Calculated properties

Q: What does r2SCAN0+SOC give for rhombohedral Mg3Hg4S5Se2 in R3m?
A: The calculated smallest direct gap is 1.897 eV.

Q: What does PBEsol give for AlSbO4 in P21/c?
A: The calculated smallest direct gap is 1.813 eV.

Q: What does r²SCAN give for tetragonal BaMgSnSe4 in P4/nbm?
A: The calculated smallest direct gap is 2.154 eV.

Task: estimate the r2SCAN50 result for orthorhombic GaIn4P2As3 in Imm2.
Answer: calculated smallest direct gap 2.908 eV

Task: estimate the HSE06 result for orthorhombic SrCaTi2O6 in Imm2.
Answer: calculated smallest direct gap 3.807 eV

Q: What does HSE06 give for CsRbPb2Br6 in Pmn21?
A: The calculated smallest direct gap is 3.779 eV.

Task: estimate the HSE06 result for orthorhombic Cd3STe2 in Imm2.
Answer: calculated smallest direct gap 1.365 eV

Q: What does HISS give for Sc4In2YN7 in R3m?
A: The calculated smallest direct gap is 3.069 eV.

Q: What does EV93 give for Ga3BAs4 in P-4m2?
A: The calculated smallest direct gap is 0.801 eV.

Q: What does HISS give for rhombohedral InGa6P7 in R3m (at 4 GPa)?
A: The calculated smallest direct gap is 2.472 eV.

Task: estimate the CAM-B3LYP result for orthorhombic Rb4I3BrF4 in Amm2.
Answer: calculated smallest direct gap 5.807 eV

Task: estimate the revPBE0 result for KYS2 in P-3m1 (on the lattice of KBiS2).
Answer: calculated smallest direct gap 5.029 eV and median energy of the optical transitions 8.111 eV

Task: estimate the rVV10 result for rhombohedral CdS in R3m (+0.75% biaxial strain in the (0001) plane).
Answer: calculated smallest direct gap 0.887 eV
As measured, unstrained CdS (P63mc) has a band gap of 2.4 eV (bulk).

Q: What does HSE06 give for tetragonal ZnTl2SnP4 in I-42m?
A: The calculated smallest direct gap is 0.571 eV.

Q: What does HSE06 give for In5AlP4As2 in P3m1?
A: The calculated smallest direct gap is 0.902 eV.

Q: What does HISS give for monoclinic CuAgCdSiS2Te2 in C2?
A: The calculated smallest direct gap is 1.580 eV.